First-principles data

1. an O vacancy near the interface of amorphous Al2O3 on bixbyite In2O3(001), 4.1 Å into the amorphous Al2O3 from interface 2, at a site bonded to 3 Al: HISS (remark: one site in one model; one charge is only metastable; a nearby site is lower; a lower state of another sort isn't counted; not converged with the cell's size; a lower structure may be missing; the same calculation in HSE06 missed its lab check) transition level above valence band of bixbyite In2O3 (+2/+1) 5.40 eV, transition level above valence band of bixbyite In2O3 (+2/0) 4.98 eV